compound & space group & theory & remark & result \\
\hline
IrAgCuIn & Pmmm & vdW-DF-cx & - & electronic density of states near the Fermi level (within about 0.2 eV) 0.275 states/eV per atom; avg. Fermi velocity v$_F$ 6.789 10⁵ m/s \\
FeRu & Pm-3m & MS2 & - & computed energy gap 0.00 eV \\
rhombohedral CoFe & R-3m & PBEsol & - & E$_f$ 0.08 eV per atom \\
hexagonal SrPtSb & P-6m2 & PBE & without LO-TO splitting & ω$_{max}$(Γ) 182 cm-1 \\